Computed values

asymmetric 35.4° grain boundary (1 -4 1)/(-11 -4 5) (Σ27) in bcc Ta / PBEsol + spin-orbit coupling + Landauer transport (remark: the same calculation in r2SCAN missed its lab check) / Sharvin-corrected specific resistance: 0.824 fΩ m² / electron reflection coefficient R (mean), (1 -4 1) side incidence: 59.8 % / electron reflection coefficient R (mean), (-11 -4 5) side incidence: 59.2 % / Landauer conductance per unit area: 0.7217 ×10¹⁵ S/m²
fcc-Ir(111)/F/fcc-Ir(111) with an interfacial F areal density of 12.1 nm⁻², listed from the bottom up, close-packed rows parallel, the two leads twinned / r²SCAN + Landauer transport (remark: this method missed its lab check on sharp joins of pure metals; an idealized interface) / Sharvin-corrected specific resistance: 1.24 fΩ m² / mean electron reflection probability: 70.1 % / Landauer conductance per unit area: 0.5673 ×10¹⁵ S/m²
Σ7 (321)[-111] symmetric tilt grain boundary in bcc W / r²SCAN + Landauer transport (remark: this method missed its lab check) / Sharvin-corrected specific resistance: 1.17 fΩ m² / mean electron reflection probability: 49.3 % / Landauer conductance per unit area: 0.4214 ×10¹⁵ S/m²
Σ17 (530)[001] symmetric tilt grain boundary in CsCl-type RuAl / PBEsol + Landauer transport (remark: the same calculation in r2SCAN missed its lab check on pure metals' clean boundaries) / Sharvin-corrected specific resistance: 1.31 fΩ m² / mean electron reflection probability: 63.9 % / Landauer conductance per unit area: 0.4872 ×10¹⁵ S/m²
the fcc Rh(111) / 11 atomic planes of N-terminated rock-salt TiN(111) / fcc Rh(111) junction, listed from the bottom up, matched at 9:7:9 surface cells, strained by up to 1.2%, each crystal's close-packed rows turned from the last one's by 19° then 19°, the two leads twinned / LAK + Landauer transport (remark: the same calculation in r2SCAN missed its lab check on sharp joins of pure metals; an idealized interface) / Sharvin-corrected specific resistance: 2.48 fΩ m² / mean electron reflection probability: 84.8 % / Landauer conductance per unit area: 0.3411 ×10¹⁵ S/m²
the (107)[010] symmetric tilt grain boundary in C11b WSi2 / r²SCAN + Landauer transport (remark: this method missed its lab check on pure metals' clean boundaries; sensitive to the cell, as the crystal has few channels; may not be converged) / Sharvin-corrected specific resistance: 9.78 fΩ m² / mean electron reflection probability: 59.4 % / Landauer conductance per unit area: 0.06070 ×10¹⁵ S/m²
Σ57 (445)[1-10] symmetric tilt grain boundary in CsCl-type IrAl / r²SCAN + Landauer transport (remark: this method missed its lab check on pure metals' clean boundaries; may not be converged) / Sharvin-corrected specific resistance: 8.09 fΩ m² / mean electron reflection probability: 71.5 % / Landauer conductance per unit area: 0.08835 ×10¹⁵ S/m²
Σ11 (113)[1-10] symmetric tilt grain boundary in rock-salt TaC / PBEsol + Landauer transport (remark: the same calculation in r2SCAN missed its lab check on pure metals' clean boundaries) / Sharvin-corrected specific resistance: 0.910 fΩ m² / mean electron reflection probability: 49.2 % / Landauer conductance per unit area: 0.5410 ×10¹⁵ S/m²
Al-terminated θ-CuAl2(110) / CsCl-type IrAl(110) junction, from bottom to top, interface supercell of 5:8 surface cells, strain no more than 0.1%, close-packed rows 22° off those of the crystal before / PBEsol + Landauer transport (remark: the same calculation in r2SCAN missed its lab check on sharp joins of pure metals; an idealized interface; may not be converged; a lower structure may exist) / Sharvin-corrected specific resistance: 4.70 fΩ m² / average electron backscattering probability at the interface for incidence from the lower CuAl<sub>2</sub>: 84.2 % / ⟨R⟩ from the top IrAl side: 53.9 % / Landauer conductance per unit area: 0.1469 ×10¹⁵ S/m²
the C54 TiSi2(001) / 15.3 O atoms per nm² / C54 TiSi2(001) junction, listed from the bottom up, close-packed rows parallel, with a the shortest axis and c the longest / r²SCAN + Landauer transport (remark: this method missed its lab check on sharp joins of pure metals; an idealized interface; a lower structure may exist) / Sharvin-corrected specific resistance: 9.63 fΩ m² / mean electron reflection probability: 83.8 % / Landauer conductance per unit area: 0.08708 ×10¹⁵ S/m²
the fcc Rh(001) / 6.9 O atoms per nm² / fcc Rh(001) junction, listed from the bottom up, close-packed rows parallel / PBEsol + Landauer transport (remark: the same calculation in r2SCAN missed its lab check on sharp joins of pure metals; an idealized interface; a lower structure may exist) / Sharvin-corrected specific resistance: 0.309 fΩ m² / mean electron reflection probability: 42.1 % / Landauer conductance per unit area: 1.362 ×10¹⁵ S/m²
a fault with a vector of about [0.44 -0.38 0.5], which began as the Ni-rich antiphase boundary on (2 1 0) with displacement vector 1/2[1 -1 1] in CsCl-type NiAl / PBEsol + Landauer transport (remark: the same calculation in r2SCAN missed its lab check on pure metals' clean boundaries; it slid to another displacement vector as it relaxed) / Sharvin-corrected specific resistance: 0.339 fΩ m² / mean electron reflection probability: 25.7 % / Landauer conductance per unit area: 0.7581 ×10¹⁵ S/m²
fcc-Cu(111)/N/fcc-Cu(111) with an interfacial N areal density of 3 nm⁻², bottom layer named first, in-plane close-packed rows parallel, upper lead aligned with lower lead / LAK + Landauer transport (remark: the same calculation in r2SCAN missed its lab check on sharp joins of pure metals; an idealized interface) / Sharvin-corrected specific resistance: 0.560 fΩ m² / mean electron reflection probability: 38.5 % / Landauer conductance per unit area: 0.6875 ×10¹⁵ S/m²
the Σ51 (772)[1-10] symmetric tilt grain boundary in bcc Mo / r²SCAN + Landauer transport (remark: this method missed its lab check; may not be converged) / Sharvin-corrected specific resistance: 0.886 fΩ m² / mean electron reflection probability: 51.1 % / Landauer conductance per unit area: 0.5771 ×10¹⁵ S/m²
bcc Mo(110) / Si-terminated fluorite NiSi2(111) junction, from bottom to top, interface supercell of 15:8 surface cells, strain no more than 1.7%, close-packed rows 5° off those of the crystal before / LAK + Landauer transport (remark: the same calculation in r2SCAN missed its lab check on sharp joins of pure metals; an idealized interface) / Sharvin-corrected specific resistance: 2.46 fΩ m² / average probability that an electron coming from the lower Mo is reflected: 77.5 % / ⟨R⟩ from the top NiSi<sub>2</sub> side: 50.2 % / Landauer conductance per unit area: 0.2598 ×10¹⁵ S/m²
hcp Ru(0001) / 2 atomic planes of hcp Ti(0001) / hcp Ru(0001) junction, bottom/middle/top, surface cell ratio 16:13:16, ε<sub>max</sub> = 1.5%, in-plane rotation of close-packed rows between adjacent crystals 14° (lower interface), 14° (upper interface) / PBEsol + Landauer transport (remark: the same calculation in r2SCAN missed its lab check on sharp joins of pure metals; an idealized interface; a layer is distorted or partly rebuilt) / Sharvin-corrected specific resistance: 1.01 fΩ m² / mean electron reflection probability: 62.8 % / Landauer conductance per unit area: 0.6234 ×10¹⁵ S/m²
bcc Mo(110) / 7 atomic planes of Ta-terminated rock-salt TaN(111) / fcc Cu(111) junction, bottom/middle/top, surface cell ratio 10:9:12, ε<sub>max</sub> = 3.8%, in-plane rotation of close-packed rows between adjacent crystals 0° (lower interface), 29° (upper interface) / LAK + Landauer transport (remark: the same calculation in r2SCAN missed its lab check on sharp joins of pure metals; an idealized interface; a lower structure may exist) / Sharvin-corrected specific resistance: 3.05 fΩ m² / average probability that an electron coming from the lower Mo is reflected: 77.1 % / mean electron reflection probability for incidence from the upper Cu: 77.2 % / Landauer conductance per unit area: 0.2527 ×10¹⁵ S/m²
the extrinsic stacking fault on (1 1 1) with displacement vector 1/6[1 1 -2] on each of two planes in fcc Au / PBEsol + spin-orbit coupling + Landauer transport (remark: the same calculation in r2SCAN missed its lab check) / Sharvin-corrected specific resistance: 0.0692 fΩ m² / mean electron reflection probability: 5.48 % / Landauer conductance per unit area: 0.7920 ×10¹⁵ S/m²
Σ83 (735)[11-2] symmetric tilt grain boundary in CsCl-type RhAl / LAK + Landauer transport (remark: the same calculation in r2SCAN missed its lab check on pure metals' clean boundaries) / Sharvin-corrected specific resistance: 3.58 fΩ m² / mean electron reflection probability: 59.3 % / Landauer conductance per unit area: 0.1659 ×10¹⁵ S/m²
W2N (fcc metal with ordered N in half of its octahedral holes)(001) / fcc Ir(111) junction, from bottom to top, interface supercell of 5:15 surface cells, strain no more than 2.1%, close-packed rows 4° off those of the crystal before / PBEsol + spin-orbit coupling + Landauer transport (remark: the same calculation in r2SCAN missed its lab check on sharp joins of pure metals; an idealized interface; may not be converged; a lower structure may exist) / Sharvin-corrected specific resistance: 2.39 fΩ m² / average electron backscattering probability at the interface for incidence from the lower W<sub>2</sub>N: 56.3 % / mean electron reflection probability for incidence from the upper Ir: 84.1 % / Landauer conductance per unit area: 0.2940 ×10¹⁵ S/m²
fcc Rh(111) / Ir2Si-terminated MnP-type IrSi(101) junction, bottom layer first, 12 lower to 3 upper surface cells, strain at most 2.4%, close-packed rows parallel / r²SCAN + Landauer transport (remark: this method missed its lab check on sharp joins of pure metals; an idealized interface; may not be converged; it has moments that may be an artifact; a lower structure may exist) / Sharvin-corrected specific resistance: 5.61 fΩ m² / average probability that an electron coming from the lower Rh is reflected: 94.3 % / ⟨R⟩ from the top IrSi side: 43.2 % / Landauer conductance per unit area: 0.1225 ×10¹⁵ S/m²
12.3 H atoms per nm² between two hcp Ru(0001) crystals, stack given from the bottom upwards, close-packed rows aligned / LAK + Landauer transport (remark: the same calculation in r2SCAN missed its lab check on sharp joins of pure metals; an idealized interface) / Sharvin-corrected specific resistance: 0.114 fΩ m² / mean electron reflection probability: 16.3 % / Landauer conductance per unit area: 1.429 ×10¹⁵ S/m²
the Si-terminated fluorite CoSi2(111) / 3.3 O atoms per nm² / Si-terminated fluorite CoSi2(111) junction, listed from the bottom up, close-packed rows parallel, the two leads aligned / r²SCAN + Landauer transport (remark: this method missed its lab check on sharp joins of pure metals; an idealized interface; may not be converged; a lower structure may exist) / Sharvin-corrected specific resistance: 1.61 fΩ m² / mean electron reflection probability: 57.1 % / Landauer conductance per unit area: 0.3548 ×10¹⁵ S/m²
the fcc Ag(111) / fcc Cu(111) junction, listed from the bottom up, matched at 3:4 surface cells, strained by up to 0.3%, each crystal's close-packed rows turned from the last one's by 30° / r²SCAN + Landauer transport (remark: this method missed its lab check; an idealized interface) / Sharvin-corrected specific resistance: 0.248 fΩ m² / average probability that an electron coming from the lower Ag is reflected: 9.59 % / mean electron reflection probability for incidence from the upper Cu: 29.4 % / Landauer conductance per unit area: 0.7842 ×10¹⁵ S/m²
hcp Ti(0001) / C54 TiSi2(001) junction, named from the bottom of the stack upward, surface meshes matched 19:7, strained up to 0.9% to fit, 11° angle between close-packed rows of adjacent crystals, a and c taken as the shortest and longest axes / PBEsol + Landauer transport (remark: the same calculation in r2SCAN missed its lab check on sharp joins of pure metals; an idealized interface; may not be converged; its magnetic state is unsure) / Sharvin-corrected specific resistance: 3.46 fΩ m² / average probability that an electron coming from the lower Ti is reflected: 72.7 % / ⟨R⟩ from the top TiSi<sub>2</sub> side: 62.8 % / Landauer conductance per unit area: 0.1960 ×10¹⁵ S/m²
Σ51 (117)[1-10] symmetric tilt grain boundary in fcc Ag / LAK + Landauer transport (remark: the same calculation in r2SCAN missed its lab check) / Sharvin-corrected specific resistance: 0.110 fΩ m² / mean electron reflection probability: 8.69 % / Landauer conductance per unit area: 0.7894 ×10¹⁵ S/m²
asymmetric 33.6° grain boundary (-2 -13 5)/(-3 -3 2) (Σ33) in bcc Nb / PBEsol + Landauer transport (remark: the same calculation in r2SCAN missed its lab check; a form of nearly equal energy has another resistance) / Sharvin-corrected specific resistance: 0.549 fΩ m² / electron reflection coefficient R (mean), (-2 -13 5) side incidence: 51.6 % / electron reflection coefficient R (mean), (-3 -3 2) side incidence: 50.7 % / Landauer conductance per unit area: 0.9316 ×10¹⁵ S/m²
MnP-type PtSi(010) / O (3 atoms/nm²) / MnP-type PtSi(010) stack, stack given from the bottom upwards, close-packed rows aligned / r²SCAN + Landauer transport (remark: this method missed its lab check on sharp joins of pure metals; an idealized interface; a lower structure may exist) / Sharvin-corrected specific resistance: 2.36 fΩ m² / mean electron reflection probability: 50.3 % / Landauer conductance per unit area: 0.2133 ×10¹⁵ S/m²
the Σ13 (510)[001] symmetric tilt grain boundary in fcc Al / PBEsol + Landauer transport (remark: the same calculation in r2SCAN missed its lab check) / Sharvin-corrected specific resistance: 0.270 fΩ m² / mean electron reflection probability: 29.2 % / Landauer conductance per unit area: 1.084 ×10¹⁵ S/m²
bcc Mo(110) / Lu-terminated C15 Al2Lu(111) junction, bottom layer first, 14 lower to 4 upper surface cells, strain at most 2.9%, close-packed rows parallel / r²SCAN + Landauer transport (remark: this method missed its lab check on sharp joins of pure metals; an idealized interface; it has moments that may be an artifact) / Sharvin-corrected specific resistance: 2.19 fΩ m² / average probability that an electron coming from the lower Mo is reflected: 75.3 % / ⟨R⟩ from the top Al<sub>2</sub>Lu side: 48.0 % / Landauer conductance per unit area: 0.2817 ×10¹⁵ S/m²
fcc Cu(111) / D022 Al3Ta(112) junction, from bottom to top, interface supercell of 15:3 surface cells, strain no more than 2.4%, close-packed rows 11° off those of the crystal before / PBEsol + Landauer transport (remark: the same calculation in r2SCAN missed its lab check on sharp joins of pure metals; an idealized interface; sensitive to the cell, as the crystal has few channels) / Sharvin-corrected specific resistance: 5.88 fΩ m² / average probability that an electron coming from the lower Cu is reflected: 90.8 % / ⟨R⟩ from the top Al<sub>3</sub>Ta side: 29.5 % / Landauer conductance per unit area: 0.1023 ×10¹⁵ S/m²
the C40 VSi2(0001) / 2.8 O atoms per nm² / C40 VSi2(0001) junction, listed from the bottom up, close-packed rows parallel / LDA + Landauer transport (remark: the same calculation in r2SCAN missed its lab check on sharp joins of pure metals; an idealized interface; its magnetic state is unsure) / Sharvin-corrected specific resistance: 1.78 fΩ m² / mean electron reflection probability: 43.9 % / Landauer conductance per unit area: 0.2463 ×10¹⁵ S/m²